First-principles data

Task: estimate the r2SCAN+rVV10 result for a single Co adatom on Cu(100) with Sn in a quarter of its top layer (remark: the adatom is metastable, as it's lower once it enters or rearranges the surface; the added element's arrangement is assumed).
Answer: distance to the nearest Cu atom (at its lowest site) 2.38 Å, height above the clean surface's outermost atom (at its lowest site) 1.17 Å, Bader charge (at its lowest site) 0.16 e and magnitude of its Hirshfeld spin moment (at its lowest site) 2.05 μB

Q: What does r²SCAN give for Ru-substituting Cl at the [001] symmetric tilt Σ5 (310) grain boundary in CsCl-type RuAl (Ru substitutional site, 0.4 Å off the boundary plane, 1 solute/0.84 nm²) (remark: not checked against measurements)?
A: The segregation energy from a substitutional site in bulk RuAl (negative if bound) is -0.65 eV.

Q: What does LDA give for wurtzite GaN with 50% Sc on the cation sublattice ((0001) growth plane, 0% biaxial strain, one quasi-random Ga$_{24}$Sc$_{24}$N$_{48}$ simulation cell, free of domain walls) (remark: not checked against measurements)?
A: The elastic constant C11 is 270 GPa, the elastic constant C12 is 160 GPa, the elastic constant C13 is 136 GPa, the elastic constant C33 is 138 GPa and the elastic constant C44 is 83 GPa.

Q: What does HSE give for wurtzite GaN with Ca on 8.33% of the cation sites and Ti on 8.33% of the cation sites (stress-free, one quasi-random Ga40Ca4Ti4N48 cell, single domain) (remark: not checked against measurements)?
A: The piezoelectric constant e33 is 1.16 C/m², the piezoelectric constant e31 is -0.29 C/m², the piezoelectric constant e15 is -0.27 C/m² and the piezoelectric constant e31,f of a clamped film is -0.69 C/m².

Q: What does ωB97M-V//ωB97X-D3(BJ) give for the gas-phase electron-impact dissociative ionization SnF$_{2}$(NH$_{2}$) + e⁻ → F⁺ + SnF(NH$_{2}$) + 2e⁻ (remark: not checked against measurements)?
A: The thermochemical threshold energy at 0 K is 20.34 eV.

Task: estimate the rev-vdW-DF2 result for cleavage of adsorbed cyclo[CH(SiCl)CHCHCHCH] into adsorbed cyclopentadienyl and adsorbed SiCl on the Si-terminated Mo$_{3}$Si(110) surface (remark: not checked against measurements).
Answer: reaction energy (each species adsorbed separately) 0.14 eV

Q: What does rev-vdW-DF2 give for the formation of CHNH* and H* from CH$_{2}$NH* on the Mo/N-terminated β-Mo$_{2}$N(001) slab?
A: The C-H distance in the transition state (breaking bond) is 1.75 Å, the magnitude of the transition state's imaginary frequency (rigid slab) is 639 cm-1, the net Bader charge on the adsorbate in the transition state is -1.01 e and the zero-point correction to the forward barrier is -0.10 eV.

Task: estimate the PBEsol on r2SCAN+rVV10 geometries result for Sc-doped rutile TiO$_{2}$ with 2 Sc replacing Ti and 1 O vacancy per 8 formula units ((110) film with in-plane lattice fixed to MoO$_{2}$, most favorable arrangement found, space group Cm, No. 8, a ≤ b in the ideal rutile frame) (remark: not checked against measurements; for one orientation of the dopants).
Answer: mean Born effective charge of Ti along a 4.88 e, mean Born effective charge of Ti along b 4.76 e, mean Born effective charge of Ti along c 5.91 e, mean Born effective charge of Sc along a 3.71 e, mean Born effective charge of Sc along b 3.67 e and mean Born effective charge of Sc along c 4.71 e

Task: estimate the a mean-field microkinetic model on rev-vdW-DF2 (worse than guessing on published processes) result for thermal ALD of Ir on Ir(211) using Ir(CH$_{2}$CHCH$_{2}$)$_{3}$ and HCOOH (doses: 10 Pa for 2 s then 100 Pa for 10 s, with 5 s purges) (remark: this model missed its lab check; every site acts as a step edge in the model; the precursor already loosens a ligand as it lands; the model has no sink for the precursor's carbon, so any that stays limits growth; by-products leave only because the model's crowding weakens their binding; unlimited, CVD-like growth from an endless supply of gas, with solid C favoured).
Answer: net Ir growth per cycle (300 °C) 2.9 atoms/nm² and net Ir growth per cycle (400 °C) 68 atoms/nm²

Task: estimate the r2SCAN with semicore states result for an O atom (bonded to 4 Zn at 1.92 to 2.01 Å) in amorphous In-Zn oxide (In:Zn = 1:2) (defect-free, quenched sample 2) (remark: such values missed their lab check; a learned potential made the glass).
Answer: quadrupole coupling C_Q of ¹⁷O 2.23 MHz

Q: What does HSE06 on r2SCAN geometries give for a Ga atom (bonded to 4 O; to 5 O without the defect; 3.52 Å from the defect) at an O vacancy holding one H (charge -1; as H on metal; the missing O was bonded to 3 Ga; nearest metals Ga at 1.5 Å, Ga at 1.7 Å, Ga at 2.2 Å, Ga at 2.9 Å and Ga at 3.4 Å) in Ga$_{2}$O$_{3}$ with an amorphous structure (remark: such values missed their lab check; a learned potential made the glass; metals trap two of the electrons, and in HSE06 such forms are almost never as stable as charge +1; includes a lasting rearrangement of the glass)?
A: The quadrupole coupling C_Q of ⁷¹Ga is 18.3 MHz.

Q: What does rev-vdW-DF2 give for an ordered monolayer of the alcohol C4H10O (R-OH → RO* + ½ H2, R = butyl) on adsorbate-free W(110) surface (4.04 molecules per square nanometre, with 2 in the computational cell)?
A: The number of gauche bonds in the tails is 0 per cell, the mean number of bonds to the surface is 3 per molecule and the mean bond length from the molecule's O to the surface's W is 2.21 Å.

Task: estimate the a collision-limit estimate on PBE0-D3(BJ) result for the gas-phase reaction BCl3(thf) → BCl3 + THF (thf: tetrahydrofuran) (remark: not checked against measurements).
Answer: log10 of an upper bound on the high-pressure rate constant in s⁻¹ (200 °C) 11.2 and log10 of an upper bound on the high-pressure rate constant in s⁻¹ (300 °C) 12.4

Task: estimate the r²SCAN result for a single Cl-for-O substitution in an amorphous oxide with cation composition In:Ga:Zn = 2:1:1 (charge +1, as a chloride ion, with Cl bonded to Zn at 2.29 Å, In at 2.40 Å, Zn at 2.49 Å) (remark: a learned potential made the glass).
Answer: highest harmonic wavenumber of the defect's atoms, with the host held 346 cm-1 and Bader charge of that Cl -0.64 e

Q: What does r²SCAN give for rock-salt ScS (DFT-r2SCAN optimised crystal structure)?
A: The ballistic conductance per area (across the (001) plane) is 0.801 ×10¹⁵ S/m², the ballistic conductance per area (across the (110) plane) is 0.881 ×10¹⁵ S/m² and the ballistic conductance per area (across the (111) plane) is 0.915 ×10¹⁵ S/m².

Task: estimate the transition-state theory on r2SCAN+rVV10 result for the reaction RuCpEt(CO)2 → RuC9H10O2* (in which the surface's Si-N bond parts; RuCpEt(CO)2 = dicarbonyl(cyclopentadienyl)(ethyl)ruthenium) at a full inhibitor layer of acetylacetone (enol) (bound by Hacac + NH2* → C5H7O2* + NH3; 3.4 per nm²) on a-Si$_{3}$N$_{4}$ slab terminated by NH$_{2}$ (4.3 nm⁻²) and NH (4.3 nm⁻²) (cell footprint 1.16 nm², gas pressure set to 10 Pa) (remark: not checked against measurements; from a constrained structure, not a true saddle; its edge-sharing tetrahedra may be unusually reactive; one patch of a glass that a learned potential made; the final products' energy is unknown; the slab has a lower form; with estimated vibrations).
Answer: log10 of the net rate per site in s⁻¹, ignoring competing reactions (150 °C) -59.5, log10 of the net rate per site in s⁻¹, ignoring competing reactions (250 °C) -48.6 and log10 of the net rate per site in s⁻¹, ignoring competing reactions (350 °C) -41.2

Task: estimate the optB88-vdW on rev-vdW-DF2 geometries result for an ordered monolayer of the thiol C12H26S (R-SH → RS* + H*, R = dodecyl, H* on a surface anion) on bare Cu2O(111) (remark: this kind of calculation missed its lab check; a non-stoichiometric surface may be more stable; at one density or more, the molecules pull a cation off the surface, and may etch it; at one density or more, includes a rearrangement of the surface).
Answer: packing density with the lowest energy per molecule (out of 3.23 and 4.84) 4.84 molecules/nm²

Q: What does PBEsol on r2SCAN geometries give for an interstitial Ba atom in fluorinated silicate glass (SiOF) containing 7% F (most stable site in each amorphous cell, cell-averaged) (remark: not checked against measurements; the glass is a bond-switching model)?
A: The transition level above valence band (+2/0) is 3.73 eV.

Task: estimate the r2SCAN+rVV10 result for perovskite SrTiO3 with 2 Zr for Ti in 8 formula units (one quasi-random cell, stress-free, space group Cc) (remark: not checked against measurements).
Answer: largest displacement of O from its ideal site 0.48 Å

Q: What does LAK on r2SCAN geometries give for an O vacancy (charge +1; the missing O was bonded to 2 In and 2 Zn; nearest metals Zn at 1.9 Å, In at 2.2 Å, In at 2.3 Å, Zn at 2.5 Å and Zn at 3.2 Å) in amorphous InGaZnO4 (cooled at 270 K/ps) (remark: not checked against measurements; a learned potential made the glass; this form is never the stable one in HSE06)?
A: The standard deviation of the whole ESR pattern from In, Ga and H hyperfine splittings is 148.8 mT, the standard deviation of the whole ESR pattern from In, Ga and H hyperfine splittings (without the nucleus that adds most) is 25.4 mT and the participation ratio of the spin (as a share of a cell of about 170 atoms) is 0.086.

Task: estimate the r2SCAN+rVV10 result for the reaction P=O + NH3 → P(NH2)-OH of one molecule with one P=O bond in borophosphosilicate glass with three B and two P to 14 Si (modelled as Si28B6P4O75) (at one 1.45 Å bond picked as typical, with the attacked P bonded to O at 1.45, O at 1.56, O at 1.56 and O at 1.58 Å, and the double bond's O to 1 P) (remark: this method missed its lab check on reaction energies; the glass is a bond-switching model).
Answer: reaction energy (from the free gas and the empty glass, negative if favourable) 0.66 eV

Task: estimate the PBEsol + non-self-consistent spin-orbit coupling on rescaled r2SCAN geometries result for a freestanding 1.77-nm-thick (001)-oriented thin film of NbAs in I4$_{1}$md, tetragonal (12 atomic planes, different top and bottom terminations (top: Nb), ordered array of 8.3 N adatoms per nm² on the upper surface, at 300 K, current flow in the better-conducting in-plane ⟨100⟩ direction) (remark: not checked against measurements).
Answer: ballistic conductance per width 7.41 G₀/nm, ballistic conductance per cross-sectional area 0.327 ×10¹⁵ S/m², ratio to the bulk's ballistic conductance per area 7.05 and ratio to the bulk's conductivity (at the same constant relaxation time) 5.87

Q: What does r2SCAN-D4//ωB97X-D3(BJ) give for the gas-phase dissociative ionization e⁻ + ZnMe(StBu) → ZnMe + StBu⁺ (rearranged) + 2 e⁻ (remark: not checked against measurements)?
A: The thermochemical threshold energy at 0 K is 9.65 eV.

Task: estimate the TASK on r2SCAN geometries result for SiC (polytype 3C, space group F-43m, dopant Ga, Si-site dopant occupancy 3.7%, concentration 1.8×10²¹ cm⁻³) (periodic dopants in the neutral charge state, lattice vectors of the r2SCAN-relaxed undoped host, spin-orbit effects omitted) (remark: the same calculation in HSE06 missed its lab check).
Answer: optical effective mass (undoped host with as many holes in rigid bands) 0.679 m_e and unscreened plasma energy (undoped host with as many holes in rigid bands) 1.91 eV

Q: What does r2SCAN+rVV10 give for the band of the bend of CH bonded to two C (mixed with the C-C stretch of CH bonded to two C; the highest in wavenumber of 7 such; one mode per cell) at the reacting site after the step O-H* + Hf(MeCp)2Me(OMe) → O-Hf(MeCp)2(OMe)* + CH4 on hydroxylated α-Al$_{2}$O$_{3}$(0001) with a bridging OH density of 15.3 nm⁻² (supercell cross-section 1.4 nm²) (remark: not checked against measurements; the product may have lower forms)?
A: The infrared intensity (per cell, field normal to the surface) is 3.5 km/mol.

Q: What does r2SCAN+rVV10 give for wurtzite AlN with 8.33% Y on the cation sublattice ((0001) growth plane, 0% biaxial strain, one quasi-random Al$_{44}$Y$_{4}$N$_{48}$ simulation cell, free of domain walls) (remark: not checked against measurements)?
A: The elastic constant C11 is 358 GPa, the elastic constant C12 is 142 GPa, the elastic constant C13 is 116 GPa, the elastic constant C33 is 329 GPa and the elastic constant C44 is 109 GPa.

Q: What does r²SCAN give for an In atom (bonded to 5 O at 2.04 to 2.29 Å) in amorphous In-Ga-Zn oxide (In:Ga:Zn = 1:1:2) (defect-free, quenched sample 4) (remark: such values missed their lab check, which had only other elements; a learned potential made the glass)?
A: The quadrupole coupling C_Q of ¹¹⁵In is -254 MHz and the field-gradient asymmetry η is 0.88.

Task: estimate the GGA-PBEsol result for antipolar o-HfO$_{2}$ (Pbca) with 3.12% Mn cation substitution compensated by 1.56% vacancies on the O sublattice (zero pressure, one Hf$_{31}$MnO$_{63}$ SQS) (remark: not checked against measurements).
Answer: energy relative to the polar Pca21 phase -13.3 meV per formula unit

Task: estimate the r²SCAN result for a Ga atom (bonded to 4 O at 1.77 to 1.88 Å) in amorphous InGaZnO_x (In/Ga/Zn molar ratio 2/3/1) (pristine, quenched model 1) (remark: such values missed their lab check; a learned potential made the glass).
Answer: quadrupole coupling C_Q of ⁷¹Ga -13.9 MHz and field-gradient asymmetry η 0.50

Task: estimate the r2SCAN + T-matrix and Boltzmann transport result for a F substitutional on N (F$_\text{N}$) in c-BN (net charge +2 per defect, number density 1 x 10^20/cm^3, scattering by free charge carriers excluded) (remark: this method missed its lab check on dopants that give free carriers).
Answer: lattice thermal conductivity at 300 K (with only the defect's mass change) 764 W/(m K)

Task: estimate the ωB97M-V//PBE0-D3(BJ) result for the gas-phase reaction MoO(OtBu)4 → MoO(OtBu)3 + OtBu (remark: not checked against measurements).
Answer: bond dissociation enthalpy at 298 K 233.4 kJ/mol, Gibbs energy of reaction at 298 K and 1 bar 167 kJ/mol, Gibbs energy of reaction at 500 K and 1 bar 121 kJ/mol and Gibbs energy of reaction at 700 K and 1 bar 76 kJ/mol

Task: estimate the LDA result for Zr-doped wurtzite GaN with Zr on 12.5% of cation sites and charge-compensating vacancies on 4.17% of cation sites (unstressed, one Ga$_{40}$Zr$_{6}$N$_{48}$ SQS, +P to −P along the lowest unconstrained path located, 48 f.u. switched) (remark: not checked against measurements).
Answer: switching barrier 87.4 meV per formula unit